Calculated properties

The (001) face of Hf2PtGa2 (C2/m, #12) (8.6 Å film) was studied in WC, where its work function equals 4.00 eV.
Within r2SCAN+rVV10, the (001) face of Mn2Zn5 (C2/c, #15) (10.2 Å film) (remark: not the ground state) is found to have a total magnetic moment per atom of 1.13 μ_B/atom.
Sc2Ir2O7 (Fd-3m, #227) was studied in r2SCAN meta-GGA, where its lattice parameter along the a axis equals 9.851 Å.
The (11-20) face of KNaPH (P3m1, #156) (7.4 Å film) was studied in TM, where its conduction band minimum below the vacuum level equals 2.24 eV.
Within PET-OMat-S (machine-learned potential), a neutral iron-on-ruthenium antisite defect (Fe_Ru) in VRuFePt (Pmmm, #47) (32-atom cell, from the pure elements) is found to have a formation enthalpy of 0.09 eV.
Within HSE06 hybrid DFT, a (11-20) slab of LaIrZn (about 11 Å thick, with Ru for the outermost Ir) is found to have a work function of 3.22 eV.
A (110) slab of iron disilicide (about 8 Å thick) was studied in r2SCAN meta-GGA, where its calculated band gap equals 0.00 eV.
Within r2SCAN meta-GGA, a neutral ruthenium monovacancy (V_Ru) (14-fold site) in Ru3GeSi2 (P4/mmm, #123) (24-atom cell) is found to have a mean outward NN displacement Δr around the defect of -0.025 Å and a largest displacement magnitude among host-lattice atoms of 0.056 Å.
Within DFT (PBEsol), a substitutional cadmium impurity at the vanadium site (Cd_V) in spinel Mg2VO4 (1 in 4) (remark: doubtful) is found to have a substitutional energy of 2.98 eV.
Within r2SCAN meta-GGA, a substitutional bismuth impurity at the titanium site (Bi_Ti) in ilmenite nickel titanium oxide (1 in 8) (remark: not the ground state; doubtful) is found to have a calculated maximum bandgap in the neighbourhood of the Fermi energy of 1.096 eV.
Within DFT (PBEsol), the (100) face of Np2Rh2In (P4/mbm, #127) (3.7 Å film) is found to have a work function of 3.13 eV.
MgCo5Ga4 (P4/mmm) was studied in PBEsol+DMFT, where its calculated band gap equals 0.00 eV.